Computed values

Within DFT-r2SCAN, one C atom captured by the Zr monovacancy in zirconium disilicide (space group Cmcm, No. 63) (C next to 3 Si and 1 Zr) (remark: not checked against measurements) is found to have an E_b of interstitial C to the vacancy (no ZPE, E_b > 0 for attraction) of 1.21 eV and an E_bind(C_i–vacancy) incl. ZPE (attraction positive) of 1.22 eV. One C atom captured by the N monovacancy in diniobium nitride (space group P-31m, No. 162) (the lowest of the inequivalent N sites, C next to 6 Nb) was studied in r2SCAN+rVV10 on rescaled r2SCAN geometries (remark: not checked against measurements; the lowest interstitial has a host atom off its site, which may take a high barrier to reach; in the undisturbed crystal it would dissolve less, bind to vacancies more strongly and perhaps move faster), where its E_b of interstitial C to the vacancy (no ZPE, E_b > 0 for attraction) equals 2.01 eV and its trapping energy of interstitial carbon at the vacancy (positive if trapping is favourable, including r2SCAN zero-point energy) equals 2.01 eV. Within r2SCAN+rVV10 on rescaled r2SCAN geometries, C trapped at a vacancy of Mo in Mo3Al (space group Pm-3n) (C next to 4 Mo and 2 Al) (remark: not checked against measurements) is found to have an E_b of interstitial C to the vacancy (no ZPE, E_b > 0 for attraction) of 1.87 eV and a trapping energy of interstitial carbon at the vacancy (positive if trapping is favourable, including r2SCAN zero-point energy) of 1.91 eV. Within r2SCAN+rVV10 on rescaled r2SCAN geometries, one C atom captured by the P monovacancy in molybdenum phosphide (space group P-6m2, No. 187) (C next to 6 Mo) (remark: not checked against measurements) is found to have an E_b of interstitial C to the vacancy (no ZPE, E_b > 0 for attraction) of 4.90 eV and a trapping energy of interstitial carbon at the vacancy (positive if trapping is favourable, including r2SCAN zero-point energy) of 4.92 eV.